First-principles data

When Ni7PdPt3 (P1, #1) is calculated with DFT (r2SCAN), the magnetisation is 0.61 T and the spin polarisation at Fermi level is -73 %.

We ran DFT (r2SCAN) on Sr2ScHfO6 (C2/m, #12) and found that its magnetisation is 0.085 T and its spin polarisation at Fermi level is -100 %.

When ZrCr2 (Cmcm, #63) is calculated with DFT (r2SCAN), the magnetisation is 0.033 T and the spin polarisation at Fermi level is -5 %.

When Eu(BH4)2 (Fdd2) is calculated with DFT (r2SCAN), the magnetisation is 0.71 T.

When PbLaPaO2 (I4mm, #107) is calculated with DFT (r2SCAN), the magnetisation is 0.10 T and the spin polarisation at Fermi level is 71 %.

We ran DFT (r2SCAN) on FeCo4Pt (P6/mmm, #191) and found that its magnetisation is 1.75 T and its spin polarisation at Fermi level is -60 %.

When AgV2F12 (P-1, #2) is calculated with r²SCAN+rVV10, the magnetisation is 0.061 T.

When SrAgPuCl6 (P-31c, #163) is calculated with r²SCAN+U, the magnetisation is 0.22 T.

We ran r²SCAN+U+rVV10 on CsYCoBr6 (C2, #5) and found that its magnetisation is 0.10 T.

When Ag2ScF6 (Pnnm, #58) is calculated with DFT (r2SCAN), the magnetisation is 0.080 T and the spin polarisation at Fermi level is -100 %.

When V2MnCoIr2Al2 (P-4m2, #115) is calculated with DFT (r2SCAN), the magnetisation is 0.046 T and the spin polarisation at Fermi level is 42 %.

When KNa2UBr6 (R3, #146) is calculated with r²SCAN+U, the magnetisation is 0.10 T.

When CrMnFeGe (F-43m, #216) is calculated with DFT (r2SCAN), the magnetisation is 0.24 T and the spin polarisation at Fermi level is 89 %.

When HfV6Sn4 (R-3m, #166) is calculated with DFT (r2SCAN), the magnetisation is 0.022 T and the spin polarisation at Fermi level is 18 %.

We ran DFT (r2SCAN) on Mn3Ru4Al (Pmmm, #47) and found that its magnetisation is 0.36 T and its spin polarisation at Fermi level is 9 %.

When Ru6ZnGa5 (Cmmm, #65) is calculated with DFT (r2SCAN), the magnetisation is 0.17 T and the spin polarisation at Fermi level is -36 %.